Computed values

r2SCAN meta-GGA gives Cr3Ta2Si in R-3m a quadrupole coupling size (Cr) of 19.3 MHz, a highest NQR line (Cr) of 10.8 MHz, a field gradient Vzz (Si) of -3.74 ×10²¹ V/m² and a field gradient's asymmetry (Si) of 0.00.

r2SCAN meta-GGA gives NiB in I41/amd a quadrupole coupling size (B) of 0.641 MHz and a highest NQR line (B) of 0.332 MHz.

r2SCAN meta-GGA predicts that AlZn2Mo in P4/mmm has a quadrupole coupling size (Zn) of 15.8 MHz, a highest NQR line (Zn) of 4.74 MHz, a field gradient Vzz (Al) of 2.79 ×10²¹ V/m², a field gradient's asymmetry (Al) of 0.00, a quadrupole coupling size (Al) of 9.91 MHz and a highest NQR line (Al) of 2.97 MHz.

r2SCAN meta-GGA predicts that In2Pd9Cr in P4/mmm has a quadrupole coupling size (In) of 4.91 MHz and a highest NQR line (In) of 0.818 MHz.

r2SCAN meta-GGA predicts that Pd2InAl in P4/mmm has a quadrupole coupling size (Al) of 2.51 MHz and a highest NQR line (Al) of 0.753 MHz.

r2SCAN meta-GGA predicts that AlNaSi in P4/nmm has a quadrupole coupling size (Al) of 1.10 MHz, a highest NQR line (Al) of 0.330 MHz, a field gradient Vzz (Si) of -0.61 ×10²¹ V/m² and a field gradient's asymmetry (Si) of 0.00.

r2SCAN+rVV10 gives Na2FrSbS4 in I-42m a quadrupole coupling size (S) of 32.3 MHz and a highest NQR line (S) of 16.2 MHz.

r2SCAN+rVV10 predicts that AlHg2CuSe4 in I-4 has a quadrupole coupling size (Al) of 0.918 MHz, a highest NQR line (Al) of 0.275 MHz, a field gradient Vzz (Se) of -8.25 ×10²¹ V/m² and a field gradient's asymmetry (Se) of 0.18.

r2SCAN meta-GGA predicts that Ga4Au5Sr2 in Fmmm has a quadrupole coupling size (Ga) of 26.7 MHz and a highest NQR line (Ga) of 14.7 MHz.

r2SCAN meta-GGA gives In2Ni6N in P4/mmm a quadrupole coupling size (N) of 0.701 MHz and a highest NQR line (N) of 0.526 MHz.

r2SCAN meta-GGA predicts that Na4OI2 in I4/mmm has a quadrupole coupling size (I) of 2.16 MHz and a highest NQR line (I) of 0.647 MHz.

r2SCAN+rVV10 gives C15H10ClNOS2 in P-1 a quadrupole coupling size (N) of 4.07 MHz, a highest NQR line (N) of 3.24 MHz, a field gradient Vzz (Cl) of 34.5 ×10²¹ V/m², a field gradient's asymmetry (Cl) of 0.13, a quadrupole coupling size (Cl) of 68.1 MHz and a highest NQR line (Cl) of 34.1 MHz.